DFT results

With PBE0-D3(BJ)/SMD//B3LYP-D4, we obtain for the nucleophilic cleavage by F⁻ of the Si–N bond in the Si(NHSiH3)2F-NHSiH3 cluster model of Si3N4 in aqueous media (3 further explicit waters, etchant at 1 mol/L, associative path) (remark: this method missed its lab check; the change with temperature is unreliable; ωB97M-V's Si-N barriers are far below those from measured etch rates) a base-10 logarithm of the per-bond Eyring rate in s⁻¹ at 80 °C and an etchant concentration of 1 mol L⁻¹ of -2.3.
Calculations on the aqueous oxidation of the Ge-Ge bond of Ge(GeH3)(OH)2-GeH3 (a cluster model of germanium) by peracetic acid with HF (3 further explicit waters, etchant at 1 mol/L, its parts already together, multistep oxidation) with LC-ωPBE-D3(BJ)/SMD//B3LYP-D4 (remark: this method missed its lab check; the change with temperature is unreliable; B3LYP-D4 and ωB97M-V disagree, so the saddle may be misplaced; ωB97M-V's barriers for Ge and SiGe are far above those from measured etch rates) yield a log10(k_Eyring/s⁻¹) per bond at 80 °C with 1 mol/L pre-associated etchant of -6.1.